{"formula": "CoMnS2", "sg": "#164", "xc": "r2SCAN+rVV10", "cell volume per atom [Å^3/atom]": 14.7}
{"formula": "SrNi5", "sg": "P-3", "xc": "r²SCAN", "remark": "the magnetic order is undecided", "maximum magnetic moment on an individual atom [μ_B]": 0.80, "μ_0M_s [T]": 0.00, "magnitude of the spin polarisation P at the Fermi energy [%]": 0.0, "lowest energy among non-FM spin configurations, referenced to FM [meV per magnetic atom]": -2}
{"formula": "Pb4S4SnTe", "sg": "#160", "xc": "HSE", "theoretical smallest valence-to-conduction band separation at the same k-point [eV]": 0.65}
{"formula": "AsMn2Rh3", "sg": "#164", "xc": "r²SCAN", "maximum magnetic moment on an individual atom [μ_B]": 3.93, "μ_0M_s [T]": 1.39, "magnitude of the spin polarisation P at the Fermi energy [%]": 99, "lowest energy among non-FM spin configurations, referenced to FM [meV per magnetic atom]": 21}
{"formula": "Ag3CuF6", "sg": "#164", "xc": "r²SCAN", "cell volume per atom [Å^3/atom]": 15.4}
{"formula": "Ag2HgO2", "sg": "#72", "xc": "HSE", "theoretical smallest valence-to-conduction band separation at the same k-point [eV]": 1.37, "mass density [g/cm³]": 6.97}
{"formula": "LiSr2FeN2", "sg": "P42/mnm", "case": "element: Fe", "xc": "PBEsol+U+V (U and V by linear response)", "maximum local magnetic moment (PBEsol+U+V) [μ_B]": 2.60}
{"formula": "Ba2O8Ti3Y", "sg": "#123", "xc": "r²SCAN", "mass density [g/cm³]": 5.88, "formation energy with respect to competing phases [meV per atom]": 27, "cohesive energy (E_coh) [eV atom⁻¹]": 6.52, "DOS at the Fermi level [per eV per atom]": 0.29}
{"formula": "Cs2CaCdH6", "sg": "Fm-3m", "xc": "PBE0", "theoretical E_gap [eV]": 3.89}
{"formula": "O6Sr2TaY", "sg": "#148", "xc": "DD-r2SCANH with spin-orbit coupling", "minimum direct energy gap less the fundamental gap with the dielectric-dependent hybrid DD-r²SCANH [eV]": 0.07}
{"formula": "Be11SiB2C4", "sg": "P-4m2", "xc": "r²SCAN", "cell volume per atom [Å^3/atom]": 7.3}
{"formula": "AgC6LiMg2", "sg": "#2", "xc": "r²SCAN", "formation energy with respect to competing phases [meV per atom]": 450}
{"formula": "KO3Ru", "sg": "#167", "xc": "r²SCAN", "theoretical E_gap [eV]": 0.90}
{"formula": "Al2Co4FeNb", "sg": "#123", "xc": "r²SCAN", "ΔEf [eV atom⁻¹]": -0.39}
{"formula": "CI2Th2", "sg": "#164", "xc": "r2SCAN+rVV10", "mass density [g/cm³]": 8.28, "cohesive energy (E_coh) [eV atom⁻¹]": 5.76, "DOS at the Fermi level [per eV per atom]": 0.168}
{"formula": "CoFeO(AsO4)", "sg": "C2/c", "xc": "r²SCAN", "total magnetic moment per atom [μ_B/atom]": 0.00}